DFT results

[DFT (r2SCAN)] intermetallic Ru2NiCu [P2/m, monoclinic], neutral vacancy on the Cu sublattice (V(Cu)), relative to the pure elements, supercell of 32 atoms: formation energy = 1.61 eV
[DFT (r2SCAN)] calcium gold tin germanide (Ca3AuSn3Ge2) [P31m, trigonal], neutral vacancy on the Sn sublattice (V(Sn)), relative to the pure elements, supercell of 27 atoms: formation energy = 0.26 eV
[BEEF-vdW] Hf3NbV8 [Cm], neutral H interstitial, 36-atom cell, from the pure elements (remark: doubtful: it includes the strain energy of another functional's geometry): formation energy = -0.50 eV
[hybrid DFT (HSE06)] YSc6GaN8 [Pmm2], neutral Y-on-Sc antisite (site 5 of 6), 32-atom cell, from the pure elements (remark: doubtful: it includes the strain energy of another functional's geometry): formation energy = 1.10 eV
[DFT (r2SCAN)] titanium palladium sulfide (Ti4PdS8) [F-43m, cubic], neutral vacancy on the Ti sublattice (V(Ti)), relative to the pure elements, supercell of 52 atoms: formation energy = 5.62 eV
[DFT (PBEsol)] Chevrel-phase Mo6EuSe8, neutral Se-on-Mo antisite (Se(Mo)), relative to the pure elements, supercell of 30 atoms: formation energy = 2.39 eV
[MACE-MPA-0 (machine-learned potential)] La2CuZnSi2 [P-6m2], neutral Si vacancy (next to 3 Zn), 24-atom cell, from the pure elements: formation energy = 2.36 eV
[DFT (r2SCAN)] intermetallic TiRhCuSn [F-43m, cubic], neutral vacancy on the Cu sublattice (V(Cu)), relative to the pure elements, supercell of 32 atoms: formation energy = -0.39 eV